compound & space group & case & theory & result & lab value \\
\hline
Gd6BCl12 & R-3 & - & r2SCAN+rVV10 & enthalpy of formation -2.3 eV per atom & - \\
Tb3Ir3Ga8 & Immm & 193Ir Mössbauer spectrum & r2SCAN meta-GGA & average isomer shift relative to Ir metal -0.22 mm/s & - \\
Ca2Au2Al3 & C2/m & - & r2SCAN meta-GGA & bulk modulus B_0 67 GPa & - \\
Mg3Ga3Al & C2/m & - & r2SCAN meta-GGA & colour parameter L* 86; CIE a* -3; CIE 1976 b* coordinate -5; chroma C* 6 & - \\
β-metaboric acid & - & - & r2SCAN+rVV10 shifted to the HSE06 gap & long-wavelength index of refraction 1.55; high-frequency dielectric constant ε_∞ 2.39; real refractive index (589 nm) 1.56; birefringence in the long-wavelength limit 0.132; optical birefringence at 589 nm 0.136; Abbe no. 93 & refractive index 1.588 (monoclinic, HBO2-II, at 589 nm, greatest principal value) \\
C17H13N3OS & P21/m & - & r2SCAN+rVV10 & O-site V_zz 15.3 ×10²¹ V/m²; EFG asymmetry (O) 0.64; magnitude of the O quadrupole coupling constant 9.45 MHz; max. NQR freq. (O) 2.65 MHz; S-site V_zz 18.2 ×10²¹ V/m²; EFG asymmetry (S) 0.83 & - \\
Bi2OS2 & C2/m & - & r2SCAN+rVV10 & C11 57.1 GPa; C12 7.1 GPa; C13 17.5 GPa; C22 87.6 GPa; C23 32.7 GPa; C33 56.3 GPa & - \\
Ni4Sn3Sb9 & Cm & - & r2SCAN meta-GGA & density of states at the Fermi energy 0.31 per eV per atom & - \\
Ba4InBi8 & Pmm2 & - & r2SCAN+rVV10 & n(Ba 5p) per atom summed over filled states 6.0; DOS-weighted average of E − E_F over occupied Ba 5p states -14.00 eV; n(In 5s) per atom summed over filled states 1.4; DOS-weighted average of E − E_F over occupied In 5s states -5.32 eV; n(In 5p) per atom summed over filled states 2.0; n(Bi 6s) per atom summed over filled states 1.9 & - \\
Sc5Bi & Cmmm & - & r2SCAN meta-GGA & C_abs/V of a small sphere in water (400–700 nm) 17 μm²/μm³; C_abs/V of a small sphere in water (700–1350 nm) 7.2 μm²/μm³ & - \\
MgPdIn2 & Cmcm & - & r2SCAN meta-GGA & C44 30.4 GPa; C55 55.4 GPa; C66 33.7 GPa & - \\
ThNiSi & I41md & - & r2SCAN meta-GGA & unscreened plasma energy of the conduction electrons 2.98 eV; lowest of the three principal unscreened plasma energies 2.65 eV; lowest volume plasmon energy E_p 15.11 eV; total solar absorptance of an opaque surface 46 %; fraction of daylight transmitted by a 10-nm-thick film 23 %; spectral extent of optical hyperbolicity 0.00 eV & - \\
Mg2Ga13 & R-3m & - & r2SCAN meta-GGA & average volume of magnesium atoms by Bader partitioning 6.9 Å³; average volume of gallium atoms by Bader partitioning 21.5 Å³ & - \\
Y2PS & P4/mmm & - & r2SCAN meta-GGA & colour parameter L* 46; CIE a* -7; CIE 1976 b* coordinate -12; chroma C* 14 & - \\
Hf2CrAl3 & R-3m & - & r2SCAN meta-GGA & average volume of hafnium atoms by Bader partitioning 17.3 Å³; average volume of chromium atoms by Bader partitioning 17.9 Å³; average volume of aluminum atoms by Bader partitioning 16.7 Å³ & - \\
Sn3Ge2Te6 & R-3m & - & r2SCAN+rVV10 & n(Sn 5s) per atom summed over filled states 1.7; DOS-weighted average of E − E_F over occupied Sn 5s states -6.47 eV; n(Sn 5p) per atom summed over filled states 2.1; n(Ge 4s) per atom summed over filled states 1.8; DOS-weighted average of E − E_F over occupied Ge 4s states -7.42 eV; n(Ge 4p) per atom summed over filled states 2.3 & - \\
CeMn4Al8 & I4/mmm & - & r2SCAN meta-GGA & n(Ce 5d) per atom summed over filled states 2.8; DOS-weighted average of E − E_F over occupied Ce 5d states -2.59 eV; n(Ce 4f) per atom summed over filled states 1.1; DOS-weighted average of E − E_F over occupied Ce 4f states -0.45 eV; n(Mn 3d) per atom summed over filled states 5.8; DOS-weighted average of E − E_F over occupied Mn 3d states -2.50 eV & - \\
MgPd2Ga2 & C2/c & - & r2SCAN meta-GGA & C_abs/V of a small sphere in water (400–700 nm) 19 μm²/μm³; C_abs/V of a small sphere in water (700–1350 nm) 4.7 μm²/μm³ & - \\
Eu2CrO3 & Immm & - & r2SCAN+U & orbital-resolved DOS at E_F for Eu 5d (eV⁻¹ per Eu atom) 0.091; orbital-resolved DOS at E_F for Eu 4f (eV⁻¹ per Eu atom) 1.76; orbital-resolved DOS at E_F for Cr 3d (eV⁻¹ per Cr atom) 0.17; orbital-resolved DOS at E_F for O 2p (eV⁻¹ per O atom) 0.044 & - \\
Ag2IrBr6 & P-31m & - & r2SCAN+rVV10 & total DOS at the Fermi energy calculated with SOC 0.90 per eV per atom & - \\
HfZrCSb & P-3m1 & - & r2SCAN meta-GGA & Hf-site V_zz 5.44 ×10²¹ V/m²; EFG asymmetry (Hf) 0.00; magnitude of the Hf quadrupole coupling constant 443 MHz; max. NQR freq. (Hf) 95.0 MHz; Zr-site V_zz 2.85 ×10²¹ V/m²; EFG asymmetry (Zr) 0.00 & - \\
UVF6 & Fm-3m & - & r2SCAN+U & electron density-of-states effective mass 20 m_e; N_C (300 K) 2.2e+21 cm^-3; spacing of the two lowest conduction bands in the spin channel of the CBM 0.00 eV; energy distance to the bottom of the conduction band of opposite spin 0.77 eV; m_h 13 m_e; hole DOS effective mass 14 m_e & - \\
Au6Zn6Ga & P6/mmm & - & r2SCAN meta-GGA & optical dielectric constant (real part, 633 nm) -22; dielectric loss factor ε″ at 633 nm wavelength 20 & - \\
Nb6V3Ni3C2 & Imm2 & - & r2SCAN meta-GGA & average volume per atom 14 Å³ per atom & - \\